First-principles data

| Compound | System | Functional | Remark | C_Q(¹¹⁵In) [MHz] |
|---|---|---|---|---|
| amorphous phase of InGaZnO4 (270 K/ps quench) | In atom (bonded to 4 O and 1 H; to 5 O without the defect; 1.94 Å from the defect) at an O vacancy holding one H (charge +1; as H on metal; the missing O was bonded to 2 In and 1 Ga; nearest metals Ga at 1.5 Å, In at 2.2 Å, In at 2.7 Å, Ga at 3.5 Å and Ga at 3.6 Å) | LAK on r²SCAN geometries | such values missed their lab check, which had only other elements; a learned potential made the glass | -120 |